Simulation summary

| Compound | Symmetry | Functional | Result |
|---|---|---|---|
| Cu3Mg9Sr | C2/m | r²SCAN | CIELAB lightness L* 91; a* value -1; CIELAB b* (+ yellow, − blue) 3; chroma (C*ab) 3 |
| HfRhCuSn | F-43m | r²SCAN | imaginary part of the interband dielectric function at 3 eV 16; imaginary part of the interband dielectric function at 5 eV 16 |